Formula; Space group; Theory; Remark; Energy of mixing from Ag3Ga2AlSe6 and Ag3Ga2AlS6 in the I-4 structure [meV/atom]
AlGa2Ag3SeS5; P1; DFT-HSE06; doubtful: it includes the strain energy of another functional's geometry; 5.163